According to HSE06 on r2SCAN geometries, an O atom (of a hydroxyl; neighbours In at 2.27 Å (which has 5 O), In at 2.31 Å (6 O), In at 2.31 Å (5 O); H at 0.997 Å; 1.0 Å from the defect) at interstitial H (charge -1; as a hydroxyl; nearest metals In at 2.6 Å, In at 2.6 Å, Ga at 2.7 Å, Ga at 2.8 Å and In at 2.8 Å) in InGaZnO₄ (amorphous, low density, 5.24 g/cm³) (remark: such values missed their lab check; a learned potential made the glass; metals trap two of the electrons, and in HSE06 such forms are almost never as stable as charge +1) has an electric quadrupole coupling constant C_Q of the O-17 nucleus of -3.89 MHz and an electric field gradient asymmetry parameter of 0.69.